triclinic CuB2SnO6 (space group P-1, triclinic), neutral copper antisite on the boron site, supercell of 30 atoms | DFT (r2SCAN) | mean outward shift of the defect site's first shell of neighbours: 0.265 Å | largest shift of a host atom: 0.654 Å